Ga3BO6 in Pnma was studied in HSE06 hybrid DFT, where its calculated smallest direct band-gap energy Eg,dir equals 5.01 eV and its calculated band gap with SOC equals 4.92 eV. BiCuPtS3 in P212121 was studied in r2SCAN+rVV10, where its theoretical density equals 7.86 g/cm^3, its formation energy ΔEcp relative to the most competing phases equals -49 meV per atom and its energy of cohesion equals 4.14 eV/atom. Within HSE06 hybrid DFT, Mg3CdS4 in Pmn21 (temperature: 300) is found to have a lattice thermal conductivity along the most conductive direction at 300 K from the Boltzmann transport equation with HSE06 of 9.90 W/m·K, an isotopically pure mean κL at 300 K (HSE06, BTE) of 9.57 W/m·K, a proportion of heat-carrying phonon scattering due to 4-phonon interactions at 300 K (Peierls-Boltzmann equation, HSE06 hybrid functional) of 9.0 %, a Λ50 at 300 K (phonon BTE, HSE06) of 142.9 nm, an a-axis lattice thermal conductivity at 300 K (BTE, HSE06) of 9.66 W/m·K and a κph,b (300 K, HSE06 BTE) of 8.26 W/m·K. Within r2SCAN+rVV10, Rb2TeSe4 in C2/m is found to have a shear modulus of elasticity of 12 GPa and an elastic modulus (E) of 30 GPa. TiVC2 in R-3m was studied in r2SCAN meta-GGA, where its shear modulus of elasticity equals 217 GPa and its elastic modulus (E) equals 522 GPa. Within r2SCAN meta-GGA, the (110) facet of Ni4Si in I4/m (nonmagnetic calculation) is found to have a γ_surf of 2.45 J m⁻². Zn3SeS2 in Cc was studied in r2SCANh, where its formation energy per atom equals -0.98 eV/atom. Within Boltzmann equation in r2SCAN, Ag2In2GeS6 in Cc is found to have a wave-like tunneling fraction of the lattice thermal conductivity at 300 K from the Boltzmann transport equation with r2SCAN of 22.78 %, a max-to-min anisotropy ratio of the phonon thermal conductivity at 300 K from r²SCAN BTE calculations of 1.52, a 300 K lattice thermal conductivity (LTC) in the lowest-κ direction from r2SCAN Boltzmann transport calculations of 0.53 W/m·K, a ⟨Γ/ω⟩ (phonon BTE, r2SCAN, 300 K) of 5.31 % and a mean κ_lat at T = 300 K obtained by solving the phonon Boltzmann equation with r2SCAN force constants of 0.65 W/m·K. Within HSE06 with spin-orbit coupling, KLi3PbO4 in P-1 is found to have a calculated energy gap of 3.01 eV. Li2GeN2 in P21/c was studied in r2SCANh, where its net magnetization equals 0.00 μB/atom. Ti5NbC5 in Cm was studied in r2SCAN meta-GGA, where its net magnetization equals 0.00 μB/atom. Within r2SCAN meta-GGA, ScFe4Si2 in Pnnm is found to have a maximum local moment m_max of 2.43 μB, a net magnetization of 0.00 T, a magnitude of the spin polarization at the Fermi level of 0.00 % and an energy by which FM order is favored over the best competing order of -7 meV per magnetic atom.